{"compound": "orthorhombic AsKMn₃Te₂", "space_group": "Immm", "method": "r²SCAN", "theoretical density [g/cm^3]": 4.34, "energy of cohesion [eV atom⁻¹]": 3.28}
{"compound": "monoclinic CaCrLuO₄", "space_group": "Pc", "method": "r2SCAN+U", "V/N [A^3/atom]": 12.1}